r²SCAN predicts that scandium trialuminide (Al$_3$Sc) (Pm$\bar{3}$m) (L12 phase, under P = 8 GPa, tensile loading along [111], remaining stress components relaxed, stress and strain referred to the hydrostatically compressed state) has a ΔH at tensile strain ε = 30% of 543.9 meV/atom, a ΔH at tensile strain ε = 32.5% of 601.7 meV/atom and a ΔH at tensile strain ε = 35% of 658.8 meV/atom. RPBE//r2SCAN+rVV10 gives the reaction H(g) → H(surface) on 4H-SiC(000-1), with one H on each top C atom, after adsorbing 12.2 H per nm² (0.98 nm² cell) (remark: r2SCAN+rVV10 missed its lab check on metals; a rebuilt layer, which a real surface needn't reach; on the hexagonally stacked one of this polytype's two terraces) an integral reaction energy at this coverage, averaged from zero coverage of -2.11 eV. r2SCAN with HSE06 band edges gives W on Hf's site in HfZrO4 (Cmmm) (in the growth that favours it most, with chemical potentials relative to the elements of 0 eV for W and -5.11 eV for Hf) (remark: the host itself is unstable; the chemical potentials are unsure; not checked against measurements) a formation energy at the VBM for charge state -2 of 9.87 eV and a formation energy at the VBM for charge state -3 of 14.96 eV. HSE06 ΔSCF gives an O atom (bonded to 2 Si at 1.63 to 1.64 Å with an angle of 136°; 5.8 Å from the defect's centre; 1.5 Å into the amorphous SiO2 from the SiO2/HfO2 interface nearest the channel's lower face) at interstitial H (charge +1; 0.2 Å into the amorphous SiO2 from the SiO2/HfO2 interface nearest the channel's lower face) in a stack of film of HfO$_2$ on SiO$_2$-covered Si(110) (remark: atoms' shifts narrowly missed their lab check; one small model of the interface) an O 1s core-level shift relative to the mean binding energy inside the defect-free amorphous SiO$_2$ on the channel's upper face of 0.25 eV. HSE gives Ni on Hf's site in HfO2 (P42/nmc) (remark: less sure for a partly filled d or f shell; an unsure finite-size correction; the host's gap may be too narrow; this method missed its lab check) a transition level ε(6+/5+) measured from the VBM of 1.26 eV and a transition level ε(6+/5+) measured down from the CBM of 5.07 eV. r²SCAN gives a single oxygen vacancy near the interface between (100)-oriented orthorhombic HfO$_2$ and the amorphous Al$_2$O$_3$ beneath it (1.0 Å into the amorphous Al2O3 from interface 2, at a site bonded to 2 Al + 1 Hf, Fermi level at the VBM of orthorhombic HfO2, against O2 molecules) (remark: one site in one model; not checked against measurements) a defect formation energy in charge state +1 of 3.65 eV and a defect formation energy in charge state 0 of 6.72 eV. r²SCAN gives the Ni_Cu–F_Cu defect pair in copper (Cu) (Fm$\bar{3}$m) (108-site supercell, r = 3.00 Å, lattice-site spacing 2.53 Å, no neighbours of the host in common) (remark: this method missed its lab check on indium's pairs in Cu and Ag) an E$_b$ (positive if bound) of -0.113 eV. ωB97M-V/C-PCM//B3LYP-D4 gives Si(OSiH$_3$)$_3$–OH + H2O (aqueous Si–O cleavage assisted by HF, SiO$_2$ cluster model) (3 added explicit waters, c(etchant) = 1 mol/L, along the associative path) (remark: this method missed its lab check; the change with temperature is unreliable) a log10 of the Eyring rate constant per bond (s⁻¹) at 80 °C and 1 M etchant of -2.2. ωB97M-V//ωB97X-D3(BJ) predicts that gaseous Mn(NH2)(CO)3 (name: amidotricarbonylmanganese) (remark: a ground state's spin is unsure) has an energy of the optimised cation relative to the vertically ionised molecule of -1.39 eV. r2SCAN + T-matrix and Boltzmann transport gives Ir on Ge's site in diamond-cubic Ge (Fd-3m) (neutral, 1 unpaired electron, 1e20 defects/cm³) (remark: this method missed its lab check; leaves out scattering by the defect's spin or reorientation) an average inverse relaxation time for phonon-defect scattering at 0.5 THz (mass term only) of 0.032 ns⁻¹, an average inverse relaxation time for phonon-defect scattering at 1 THz (mass term only) of 0.74 ns⁻¹, an average inverse relaxation time for phonon-defect scattering at 1.5 THz (mass term only) of 10 ns⁻¹, an average inverse relaxation time for phonon-defect scattering at 2 THz (mass term only) of 63 ns⁻¹, an average inverse relaxation time for phonon-defect scattering at 3 THz (mass term only) of 23 ns⁻¹ and an average inverse relaxation time for phonon-defect scattering at 4 THz (mass term only) of 9.4 ns⁻¹. r2SCAN+rVV10 gives the reaction Ti-O + H2S → Ti-SH + H-O of one molecule with one Ti-O bond in TiO$_2$ (amorphous) (before exposure to the molecule, at one Ti–O bond (1.88 Å) selected for a low-lying transition state, attacked Ti with 6 O neighbours, leaving O with 3 Ti neighbours at 94° and 131° to the bond) (remark: a learned potential made the glass) a Bader charge on the attacked Ti atom of 2.30 e and a Bader charge on the leaving O atom of -1.18 e. r2SCAN+rVV10 predicts that the etch step (*O)SiF3 + CHF3(g) → *OCHF2 + SiF4(g) (CHF3 breaking the last Si-O back bond; once the site has reacted with 2 HF) on amorphous SiO$_2$ with 4.1 × 10¹⁴ F atoms/cm² (Si center with bond distances of 1.56, 1.57 and 1.57 Å to F and 1.60 Å to O before reaction, 1.60 Å bond cleaved, 1.45 nm² simulation cell) (remark: not checked against measurements; one patch of a glass that a learned potential made; one site of one small amorphous model; the surface is metastable, as it has a lower form) has an E$_{ads}$ of the reactant (negative if bound) of -0.34 eV, a reaction energy ΔE$_r$ (free reactants → free products) of 0.05 eV, a ΔE on going from isolated reactants to isolated products at the preferred site among those tested of -0.13 eV and a reaction energy from separated reactants to adsorbed products of -0.30 eV. r2SCAN+rVV10 predicts that the band of the C-H stretch of CH bonded to two C and Pt (4 modes per cell) at the reacting site after the step Pt(MeCp)Me3 → C9H15Pt* + H* (Pt(MeCp)Me3 dissociates at a C-H bond of the ring's methyl) on Ru(0001) covered by a quarter monolayer of hcp-hollow O in a (2×2) structure (1.0 nm² surface cell) (remark: the product may have lower forms) has a mean bond distance of the stretching bonds of 1.081 Å and a longitudinal Cartesian force constant between the bonded atoms of 34.0 eV/Å². ωB97M-V/C-PCM//B3LYP-D4 with no outer waters gives [Ga(H$_2$O)$_6$]³⁺(aq) + C$_6$H$_{15}$NO$_3$(aq) ⇌ [Ga(C$_6$H$_{15}$NO$_3$)(H$_2$O)$_5$]³⁺(aq) + H$_2$O (ligand, in any protonation state: triethanolamine) (remark: the same calculation in ωB97M-V/SMD missed its lab check) a log10 of the complex formation constant at 25 °C of 15.8. HSE gives a gadolinium atom occupying a tin lattice site in ordered inverse spinel zinc orthostannate (P4$_1$22) a d$_{min}$(Gd–O), q = +1 of 2.18 Å, a Δr(Gd) from the lattice site, q = +1 of 0.28 Å, a d$_{min}$(Gd–O), q = -1 of 2.19 Å and a Δr(Gd) from the lattice site, q = -1 of 0.15 Å. CCSD(T)//ωB97X-D3(BJ) gives the gas-phase dissociative ionization e⁻ + BF3(PMe3) → BF2(PMe3) + F⁺ + 2 e⁻ (remark: not checked against measurements) a reaction threshold energy from thermochemistry at 0 K of 24.31 eV. B3LYP-D4/C-PCM gives the second transition state for Cd–S bond cleavage in Cd(OH)(H$_2$O)$_2$-SH (CdS cluster model) by HF in aqueous solution (3 further explicit waters, etchant at 1 mol/L, a path on which the metal first binds the new group; at this point: Cd-S breaks) a d(Cd–S) for the bond to the leaving group of 3.556 Å and a modulus of the imaginary frequency ω$_i$ of 51 1/cm. r2SCAN+rVV10 predicts that the etch step (*N)2(*NH)Si(CH3) + HF(g) + H2O(g) → (*N)2SiF(CH3)···*NH2 + H2O(g) (HF adding across the Si-N back bond (to *NH), with H2O as the proton's relay) on β-Si$_3$N$_4$(0001) with NH$_2$ and NH coverages of 6.0 and 6.0 nm⁻² (cell area 1.50 nm²) (remark: not checked against measurements; a better way to the gas may need less) has a desorption energy of the gas-phase product of 0.75 eV. PW6B95-D3(BJ)//ωB97X-D3(BJ) predicts that the product complex of the gas-phase protolysis Ti(N(CH3)2)2Cl2 + HCl → Ti(N(CH3)2)Cl3 + HN(CH3)2 (total electron spin 0) (remark: not checked against measurements) has a H$_{rel}$ (298 K, separated reactants as zero) of -124.3 kJ/mol. r2SCAN+rVV10 predicts that Mg/Au(100), single adatom at a close-packed step (remark: this method missed its lab check on barriers) has an activation energy for adatom hopping on the upper terrace of 0.709 eV, a diffusion barrier for hopping along the lower step edge of 0.437 eV, an interlayer hopping barrier E$_a$, upper step edge → lower terrace of 0.913 eV, a step-edge (Ehrlich–Schwoebel) barrier for interlayer hopping, descent saddle minus terrace saddle of 0.284 eV, an E$_{ex}$ for descent of the step (from the upper edge) of 0.325 eV and an Ehrlich–Schwoebel barrier for exchange (step-descent saddle energy minus terrace saddle energy) of -0.303 eV. DD-RSH-CAM predicts that an arsenic atom occupying a magnesium lattice site in CdMg$_3$Te$_4$ (P$\bar{4}$3m) (alloy with an ordered atomic arrangement) has an emission linewidth at 300 K for hole capture by the 0 charge state of 0.52 eV. HSE gives a lithium atom occupying a gallium lattice site complexed with interstitial lithium in beta-gallium oxide (C2/m) (charge 0, spin 1/2, on the Ga site with 4 O at a mean 1.84 Å, about C1 symmetry, nucleus: O with 3 Ga at 1.85 to 1.99 Å, 2.5 Å from the atom with the most spin) (remark: a lower, rearranged state exists) an isotropic hyperfine interaction with the oxygen-17 nucleus of -33.4 MHz, an anisotropic part b of the ¹⁷O hyperfine interaction (A∥ = a$_{iso}$ + 2b) of -23.4 MHz, an e²qQ/h for ¹⁷O of 3.38 MHz, an asymmetry parameter of the electric-field-gradient (EFG) tensor of 0.08, a spin density integrated over the atom's Voronoi cell of 0.133 electrons and a s contribution to the site's PAW-sphere spin magnetisation of 0.005 electrons. GGA-PBEsol predicts that Ga-doped polar orthorhombic ZrO$_2$ (Pca2₁) with Ga on 6.25% of cation sites and charge-compensating vacancies on 1.56% of O sites (in-plane lattice fixed to the polar phase's (001) plane at +3% biaxial strain, most stable orientation of this phase, one Zr$_{30}$Ga$_2$O$_{63}$ special quasirandom structure) (remark: not checked against measurements) has a smallest of the three pseudocubic lattice parameters of 4.949 Å, a pseudocubic lattice parameter b$_{pc}$, with a$_{pc}$ ≤ b$_{pc}$ ≤ c$_{pc}$ of 5.192 Å and a longest pseudocubic lattice parameter of 5.405 Å. rev-vdW-DF2 gives SiH4 adsorbed on Si-terminated tetragonal MoSi2(112) precovered with 9.7 CO per nm² (1.24 nm² cell) (remark: this method missed its lab check on clean surfaces; the surface itself rearranges; an adsorbed state may be short-lived; the layer has a lower arrangement that the search missed; may include a further rebuilding of the surface) an energy of adsorption (negative = exothermic) of -0.36 eV and an adsorption energy penalty vs. the clean surface (positive = weaker binding) of -0.14 eV. ωB97M-V/SMD//B3LYP-D4 gives the first transition state in the aqueous cleavage of the Sc-O bond of Sc(OH)2(H2O)-OSi(OH)3 (a cluster model of a silicate of Sc) by HF with H3O⁺ (3 further explicit waters, etchant at 1 mol/L, its parts already together, a path on which the metal first binds the new group; at this point: Sc-F forms) a bond order (Wiberg) of the Sc–O linkage to the departing fragment of 0.74, an IAO partial charge of the central Sc of 1.46 e, a partial charge on the leaving oxygen from intrinsic atomic orbital analysis of -0.97 e and a Wiberg bond index (WBI) for the incipient Sc–F bond of 0.10. HSE predicts that a chromium atom occupying a gallium lattice site in gallium phosphide (GaP) (lowest-energy configuration for each charge state) (remark: not checked against measurements) has a relaxation volume for q = +1, E$_F$ at the VBM of 0.3 Å^3, a relaxation volume (charge state +1, electron reservoir at the CBM) of -2.9 Å^3, a change in formation energy per unit tensile biaxial strain in the (001) plane for charge state +1 with the Fermi level at the valence band maximum of -2 meV/% and a strain coefficient of the formation energy for uniaxial stress along [110], tension positive, charge state q = +1, E$_F$ = VBM of -1 meV/%. r²SCAN predicts that an O atom (bonded to 1 In, 1 Ga and 2 Zn; 2.76 Å from the defect) at an O vacancy (charge 0; the missing O was bonded to 2 In and 1 Zn; nearest metals Zn at 1.3 Å, In at 2.1 Å, In at 2.2 Å, Ga at 2.9 Å and Ga at 3.0 Å) in amorphous In-Ga-Zn oxide (In:Ga:Zn = 2:1:3) (remark: not checked against measurements; a learned potential made the glass; with the core hole its sign may differ) has a ΔE$_B$(O 1s, initial state) with respect to the pristine-film O average of 0.47 eV and an initial-state O 1s core-level binding energy shift relative to the same atom in the defect-free structure of 0.10 eV. r2SCAN-D4//ωB97X-D3(BJ) gives the gas-phase dipolar dissociation e⁻ + Cr(CO)$_5$(NH$_3$) → Cr(CO)$_5$⁻ + NH$_3$⁺ + e⁻ (remark: not checked against measurements) a reaction threshold energy from thermochemistry at 0 K of 8.80 eV. LAK on r2SCAN geometries gives an O atom (bonded to 4 In; 2.97 Å from the defect) at interstitial H (charge -1; as a hydroxyl; nearest metals In at 2.5 Å, In at 2.6 Å, In at 2.7 Å, In at 2.9 Å and In at 3.0 Å) in a-In$_2$O$_3$ (remark: such values missed their lab check; a learned potential made the glass; it may ionize in a larger cell; metals trap two of the electrons, and in HSE06 such forms are almost never as stable as charge +1) a ¹⁷O QCC (C_Q) of -1.27 MHz. r²SCAN predicts that an O atom (bonded to 1 In and 2 Ga; 2.90 Å from the defect) at an O vacancy holding one H (charge +1; as H on metal; the missing O was bonded to 1 In and 2 Ga; nearest metals Ga at 1.8 Å, In at 2.3 Å, Ga at 3.0 Å, Ga at 3.6 Å and Ga at 3.7 Å) in amorphous In-Ga-O with In:Ga = 1:5 (remark: such values missed their lab check; a learned potential made the glass; includes a lasting rearrangement of the glass; the sign means little, as η is near 1) has a ¹⁷O QCC (C_Q) of -4.77 MHz and an EFG tensor asymmetry of 0.98. LDA gives perovskite-type SrZrO$_3$ with 2 Y on the Zr sublattice and 1 vacancy on the O sublattice per 8 formula units (unstressed, most stable arrangement identified, Pm space group, pseudo-cubic notation with a ≤ b ≤ c) (remark: the same calculation in PBEsol on the r2SCAN+rVV10 structure missed its lab check) a high-frequency dielectric constant along a of 4.52, an ion-clamped dielectric constant along b of 4.48 and an ε$_∞$ along c of 4.47. HSE06 on r2SCAN geometries predicts that a Zn atom (bonded to 4 O; 3.37 Å from the defect) at an O vacancy with one H 2.5 Å away (charge -1; as H on metal; the missing O was bonded to 3 In and 1 Zn; the metals nearest to the vacant site are In at 1.6 Å, In at 1.8 Å, Zn at 2.7 Å, In at 2.7 Å and In at 3.3 Å) in a-InGaZnO (In:Ga:Zn = 5:1:3) (remark: such values missed their lab check; a learned potential made the glass; metals trap two of the electrons, and in HSE06 such forms are almost never as stable as charge +1) has a ⁶⁷Zn quadrupolar coupling constant C_Q of -6.7 MHz.